DFT results

Within r²SCAN, bismuth cobaltite [#62] is found to have a density of 9.63 g/cm³ and a cohesive energy of 4.31 eV/atom.
Sc2BiTe [Pbcm] was studied in r²SCAN, where its density equals 6.62 g/cm³, its energy above competing phases equals -10 meV/atom, its cohesive energy equals 4.26 eV/atom and its states at Fermi level equals 0.50 per eV per atom.
Within r²SCAN, Ti3CdN2 [#194] is found to have a density of 6.19 g/cm³, an energy above competing phases of 20 meV/atom, a cohesive energy of 5.50 eV/atom and a states at Fermi level of 0.29 per eV per atom.
Within r2SCAN+U+rVV10, Co3Sb4O6F6 [R3] is found to have a density of 5.41 g/cm³ and an energy above competing phases of -8 meV/atom.
W2Ir2PtB5 [Imm2] was studied in r²SCAN, where its density equals 15.44 g/cm³, its energy above competing phases equals 17 meV/atom, its cohesive energy equals 7.03 eV/atom and its states at Fermi level equals 0.33 per eV per atom.
SnIn5As3Te [#1] was studied in r2SCAN+rVV10, where its density equals 5.60 g/cm³, its energy above competing phases equals 24 meV/atom and its cohesive energy equals 3.12 eV/atom.
Within r2SCAN+rVV10, Zn2CdMgSe4 [#121] is found to have a density of 4.90 g/cm³, an energy above competing phases of 22 meV/atom and a cohesive energy of 3.11 eV/atom.
Within r²SCAN, PrNiZn [P-62m] is found to have a density of 7.62 g/cm³, an energy above competing phases of 10 meV/atom and a states at Fermi level of 0.66 per eV per atom.